Simulation summary

A15 Ta3Au in Pm-3n, #223, Sb_Au defect, substituted fraction x = 1/16
functional: HSE12s
average DOS within approximately ±0.4 eV of the Fermi level: 0.867 states/eV per atom

tetragonal YAuGa6 in P4/mmm, #123
functional: SOGGA11
average DOS within approximately ±0.4 eV of the Fermi level: 0.268 states/eV per atom

orthorhombic Sr2Zn4In3Ge in C222, #21, Hg_Zn defect (site 2 of 3), substituted fraction x = 1/12
functional: AM05
average DOS within approximately ±0.4 eV of the Fermi level: 0.364 states/eV per atom

tetragonal CuIn2 in I4_1/acd, #142, neutral V_Cu defect, 24-site supercell
functional: DFT (PBEsol)
average DOS within approximately ±0.4 eV of the Fermi level: 0.330 states/eV per atom

fluorite-type CoSi2 in Fm-3m
functional: mBEEF
average DOS within approximately ±0.4 eV of the Fermi level: 0.350 states/eV per atom

tetragonal Mo5Ag2 in I4/mmm, #139, Zn_Ag defect, x_Zn = 10%
functional: DFT (PBEsol)
remark: doubtful: the cells may differ in a second way, such as a distortion that only some of them made, so their differences needn't come from the stated change
average DOS within approximately ±0.4 eV of the Fermi level: 0.773 states/eV per atom

monoclinic Sc5O2 in C2/c, #15, C_O defect, x_C = 25%
functional: optB88-vdW
average DOS within approximately ±0.4 eV of the Fermi level: 1.127 states/eV per atom

monoclinic Hf3CuZn8 in Cm, #8
functional: AM05
average DOS within approximately ±0.4 eV of the Fermi level: 0.608 states/eV per atom

tetragonal W8Cr in I4/mmm, #139, neutral Cr_W defect (14-fold site), 27-site supercell
functional: BEEF-vdW
average DOS within approximately ±0.4 eV of the Fermi level: 0.589 states/eV per atom

tetragonal NbRh2Pt in P4/mmm, #123, neutral V_Pt defect, 32-site supercell
functional: r²SCAN+D3(BJ)
average DOS within approximately ±0.4 eV of the Fermi level: 0.561 states/eV per atom

WAl5 in P6322
functional: HSE06 hybrid DFT
average DOS within approximately ±0.4 eV of the Fermi level: 0.147 states/eV per atom

211 MAX phase Nb2AlC
functional: HSE06 hybrid DFT
average DOS within approximately ±0.4 eV of the Fermi level: 0.285 states/eV per atom

cubic HfMn4In in F-43m, #216, Ta_Hf defect, substituted fraction x = 1/4
functional: HSE06 hybrid DFT
average DOS within approximately ±0.4 eV of the Fermi level: 0.388 states/eV per atom
spin polarisation near the Fermi level: -38.30 %
net spin magnetisation per cell: 58.26 μB
maximum local spin moment: 4.134 μB

tetragonal Y3VPd12 in P4/mmm, #123, neutral B_i defect, 32-site supercell
functional: N12
average DOS within approximately ±0.4 eV of the Fermi level: 0.392 states/eV per atom
spin polarisation near the Fermi level: 41.40 %
net spin magnetisation per cell: 1.599 μB
maximum local spin moment: 0.935 μB

TiS in P63/mmc, Pt substituting for Ti, 1 in 18
functional: GFN1-xTB (tight binding)
average DOS within approximately ±0.4 eV of the Fermi level: 3.151 states/eV per atom

trigonal Sn3Ge2Se10 in P-3m1, #164, neutral V_Se defect (site 1 of 5), 45-site supercell
functional: HISS
average DOS within approximately ±0.4 eV of the Fermi level: 0.236 states/eV per atom

AgCu2Al4 in I4mm, Zn substituting for Cu (next to 8 Al and 4 Cu), 1 in 10
functional: DFT-LDA
average DOS within approximately ±0.4 eV of the Fermi level: 0.343 states/eV per atom

tetragonal NaAlSi in P4/nmm, #129, neutral Al_Si defect, 24-site supercell
functional: WC
remark: doubtful
average DOS within approximately ±0.4 eV of the Fermi level: 0.184 states/eV per atom

Pt5S2Se3Te5 in P3m1
functional: r²SCAN+D3(BJ)-ATM
average DOS within approximately ±0.4 eV of the Fermi level: 0.303 states/eV per atom

tetragonal YCu4Zn2 in I4/mmm, #139, neutral Y_Cu defect, 28-site supercell
functional: TM
average DOS within approximately ±0.4 eV of the Fermi level: 0.401 states/eV per atom

tetragonal La4BiTe7 in P-4m2, #115
functional: r²SCAN+SOC
remark: doubtful
average DOS within approximately ±0.4 eV of the Fermi level: 0.192 states/eV per atom

hexagonal ScPd2Zn3 in P6/mmm, #191, Au_Zn defect, substituted fraction x = 1/18
functional: r2SCAN meta-GGA
average DOS within approximately ±0.4 eV of the Fermi level: 0.507 states/eV per atom

tetragonal LaGa6Al in P4/mmm, #123, Ni_Al defect, substituted fraction x = 1/4
functional: r²SCAN+rVV10
average DOS within approximately ±0.4 eV of the Fermi level: 0.331 states/eV per atom

BaYP2O8 in P-3m1, Cl substituting for O (1-fold site), 1 in 24
functional: DFT (PBEsol)
average DOS within approximately ±0.4 eV of the Fermi level: 0.650 states/eV per atom

orthorhombic Ti6Co5Ir in Immm, #71
functional: HSE06 hybrid DFT
average DOS within approximately ±0.4 eV of the Fermi level: 0.389 states/eV per atom
spin polarisation near the Fermi level: 59.49 %
maximum local spin moment: 1.730 μB

Hf2GaC in R-3m, neutral Ga vacancy, 28-atom cell
functional: DFT (PBEsol)
average DOS within approximately ±0.4 eV of the Fermi level: 0.367 states/eV per atom

orthorhombic HfTi3Ga2 in Pmc2_1, #26
functional: r2SCAN meta-GGA
average DOS within approximately ±0.4 eV of the Fermi level: 1.005 states/eV per atom

HfSnS2SeTe in P1
functional: r²SCAN+D3(BJ)
average DOS within approximately ±0.4 eV of the Fermi level: 0.202 states/eV per atom
mixing enthalpy with respect to Pm Hf2S2SeTe and Pm Sn2S2SeTe: 32.98 meV/atom

orthorhombic Mo3VS6Se2 in Imm2, #44, Te_Se defect, substituted fraction x = 1/4
functional: DFT-LDA
remark: doubtful
average DOS within approximately ±0.4 eV of the Fermi level: 0.350 states/eV per atom

triclinic Ga2Al2N3As in P1, #1, S_As defect (next to 1 Al and 3 Ga), substituted fraction x = 1/4
functional: SOGGA
average DOS within approximately ±0.4 eV of the Fermi level: 0.098 states/eV per atom

hexagonal Sr2NiCuSb2 in P-6m2, #187
functional: TPSS
remark: doubtful
average DOS within approximately ±0.4 eV of the Fermi level: 0.437 states/eV per atom

orthorhombic MgNi2H3 in Cmce, #64
functional: r²SCAN+rVV10
average DOS within approximately ±0.4 eV of the Fermi level: 0.260 states/eV per atom